InGaZnO4 (amorphous, quench rate = 3 K/ps), O atom (neighbours Ga at 1.82 Å (which has 4 O), Zn at 1.98 Å (5 O), Zn at 2.03 Å (4 O), In at 2.24 Å (6 O); 2.3 Å from the defect) at an O vacancy (charge +2; the missing O was bonded to 2 Ga and 2 Zn; nearest metals Ga at 2.1 Å, Zn at 2.2 Å, Zn at 2.3 Å, Ga at 2.3 Å and In at 3.4 Å), 1 eV broadening, energy scale calibrated to ZnO's measured peak / r²SCAN with half a core hole (remark: not checked against measurements; a learned potential made the glass) / O K-edge σ_abs at peak 1 of 2: 1.00 Mb / σ_peak (O K-edge, 2nd of 2 peaks): 0.92 Mb